DFT results

compound  theory  Si-F distance in the transition state (breaking bond) [Å]  magnitude of the transition state's imaginary frequency (rigid slab) [cm-1]  net Bader charge on the adsorbate in the transition state [e]  zero-point correction to the forward barrier [eV]
SiF₂N(CH₃)₂* → SiFN(CH₃)₂* + F* step on ZrSi₂(021) with Si termination and axes c < a < b  rev-vdW-DF2  2.48  146  -0.76  -0.04